Calculated properties

Formula, Space group, Method, Remark, Result
Mg2TaN3, Cmc21, r²SCAN, -, Psp 101 μC/cm2; upper limit of the energy barrier to polarisation reversal 41.0 meV/atom; upper bound to the double-well depth of the polar distortion -30.5 meV/atom; upper bound on the ideal switching field 10.2 MV/cm; energy of the nonpolar reference structure relative to the polar phase -30.5 meV/atom
Mg3Al2Se6, R3, r²SCAN+rVV10, -, Psp 53.2 μC/cm2; upper limit of the energy barrier to polarisation reversal 77.6 meV/atom; upper bound to the double-well depth of the polar distortion 60.8 meV/atom; upper bound on the ideal switching field 33.5 MV/cm; energy of the nonpolar reference structure relative to the polar phase 60.8 meV/atom
Sr2BiAlS5, Cmc21, r²SCAN, -, Psp 26.9 μC/cm2; upper limit of the energy barrier to polarisation reversal 191 meV/atom; upper bound to the double-well depth of the polar distortion 156 meV/atom; upper bound on the ideal switching field 116 MV/cm; energy of the nonpolar reference structure relative to the polar phase 156 meV/atom
Mg2FeSbO6, R3, r²SCAN+U, -, Psp 76.4 μC/cm2; upper limit of the energy barrier to polarisation reversal 93.2 meV/atom; upper bound to the double-well depth of the polar distortion 47.4 meV/atom; upper bound on the ideal switching field 60.1 MV/cm; energy of the nonpolar reference structure relative to the polar phase 47.4 meV/atom
RbBe2F5, C2, r²SCAN, -, Psp 0.7 μC/cm2; upper limit of the energy barrier to polarisation reversal 35.9 meV/atom; upper bound to the double-well depth of the polar distortion 35.9 meV/atom; energy of the nonpolar reference structure relative to the polar phase 35.9 meV/atom
orthorhombic Sr2ScGaO5, -, r²SCAN, -, Psp 1.0 μC/cm2; upper limit of the energy barrier to polarisation reversal 20.0 meV/atom; upper bound to the double-well depth of the polar distortion 20.0 meV/atom; upper bound on the ideal switching field 369 MV/cm; energy of the nonpolar reference structure relative to the polar phase 20.0 meV/atom
Sr2TbCu2GaO7, Ima2, r²SCAN, 4f levels left out, Psp 22.9 μC/cm2; upper limit of the energy barrier to polarisation reversal 42.9 meV/atom; upper bound to the double-well depth of the polar distortion 42.9 meV/atom; upper bound on the ideal switching field 36.3 MV/cm; energy of the nonpolar reference structure relative to the polar phase 42.9 meV/atom
SrAl4O7, Pmn21, r²SCAN, -, Psp 91.7 μC/cm2; upper limit of the energy barrier to polarisation reversal 69.8 meV/atom; upper bound to the double-well depth of the polar distortion -10.3 meV/atom; upper bound on the ideal switching field 32.5 MV/cm; energy of the nonpolar reference structure relative to the polar phase -10.3 meV/atom
doubly ordered perovskite NaYNiWO6, -, r²SCAN+U, -, Psp 19.6 μC/cm2; upper limit of the energy barrier to polarisation reversal 34.9 meV/atom; upper bound to the double-well depth of the polar distortion 34.9 meV/atom; upper bound on the ideal switching field 38.9 MV/cm; energy of the nonpolar reference structure relative to the polar phase 34.9 meV/atom
HgCr2O7, P32, r²SCAN+rVV10, -, Psp 1.0 μC/cm2; upper limit of the energy barrier to polarisation reversal 5.3 meV/atom; upper bound to the double-well depth of the polar distortion 5.3 meV/atom; energy of the nonpolar reference structure relative to the polar phase 5.3 meV/atom
YTa3O9, P1, r²SCAN, -, Psp 25.5 μC/cm2; upper limit of the energy barrier to polarisation reversal 5.3 meV/atom; upper bound to the double-well depth of the polar distortion 3.6 meV/atom; upper bound on the ideal switching field 8.3 MV/cm; energy of the nonpolar reference structure relative to the polar phase 3.6 meV/atom
BaSrMgAsP, Cmc21, r²SCAN+rVV10, -, Psp 9.8 μC/cm2; upper limit of the energy barrier to polarisation reversal 80.2 meV/atom; upper bound to the double-well depth of the polar distortion 80.2 meV/atom; upper bound on the ideal switching field 80.9 MV/cm; energy of the nonpolar reference structure relative to the polar phase 80.2 meV/atom
MgBeO2, Pna21, r²SCAN, -, Psp 93.4 μC/cm2; upper limit of the energy barrier to polarisation reversal 134 meV/atom; upper bound to the double-well depth of the polar distortion 134 meV/atom; upper bound on the ideal switching field 39.8 MV/cm; energy of the nonpolar reference structure relative to the polar phase 134 meV/atom
ordered Cd0.5Zn0.5Se0.5S0.5, P3m1, r²SCAN, -, Psp 58.5 μC/cm2; upper limit of the energy barrier to polarisation reversal 190 meV/atom; upper bound to the double-well depth of the polar distortion 190 meV/atom; upper bound on the ideal switching field 47.2 MV/cm; energy of the nonpolar reference structure relative to the polar phase 190 meV/atom
V3OF11, Pc, r²SCAN+U+rVV10, -, Psp 22.6 μC/cm2; upper limit of the energy barrier to polarisation reversal 21.0 meV/atom
InP3O9, Cc, r²SCAN, -, Psp 2.1 μC/cm2; upper limit of the energy barrier to polarisation reversal 8.7 meV/atom; upper bound to the double-well depth of the polar distortion 8.7 meV/atom; upper bound on the ideal switching field 77.7 MV/cm; energy of the nonpolar reference structure relative to the polar phase 8.7 meV/atom
MgMn4O4F6, P1, r²SCAN+U, -, Psp 23.1 μC/cm2
Bi5Nb3O15, Pnc2, r²SCAN+rVV10, -, Psp 59.2 μC/cm2; upper limit of the energy barrier to polarisation reversal 40.9 meV/atom; upper bound to the double-well depth of the polar distortion 40.9 meV/atom; upper bound on the ideal switching field 12.2 MV/cm; energy of the nonpolar reference structure relative to the polar phase 40.9 meV/atom
MgZn3O4, Pmn21, r²SCAN, -, Psp 82.9 μC/cm2; upper limit of the energy barrier to polarisation reversal 40.7 meV/atom; upper bound to the double-well depth of the polar distortion 36.4 meV/atom; upper bound on the ideal switching field 20.2 MV/cm; energy of the nonpolar reference structure relative to the polar phase 36.4 meV/atom
ordered Mg0.5Cd0.5Se0.5S0.5, P3m1, r²SCAN+rVV10, -, Psp 52.5 μC/cm2; upper limit of the energy barrier to polarisation reversal 75.2 meV/atom; upper bound to the double-well depth of the polar distortion 75.2 meV/atom; upper bound on the ideal switching field 23.9 MV/cm; energy of the nonpolar reference structure relative to the polar phase 75.2 meV/atom
CaCO3, P321, r²SCAN, -, Psp 0.0 μC/cm2
BaFeF4, Cmc21, r²SCAN+U, -, Psp 11.2 μC/cm2; upper limit of the energy barrier to polarisation reversal 23.4 meV/atom
GeVF4, Pmn21, r²SCAN+U, -, Psp 14.9 μC/cm2; upper limit of the energy barrier to polarisation reversal 50.8 meV/atom; upper bound to the double-well depth of the polar distortion 0.4 meV/atom; upper bound on the ideal switching field 61.1 MV/cm; energy of the nonpolar reference structure relative to the polar phase 50.8 meV/atom
Ag3BiF7, Cm, r²SCAN, -, Psp 15.1 μC/cm2; upper limit of the energy barrier to polarisation reversal 41.5 meV/atom; upper bound to the double-well depth of the polar distortion 41.5 meV/atom; upper bound on the ideal switching field 43.6 MV/cm; energy of the nonpolar reference structure relative to the polar phase 41.5 meV/atom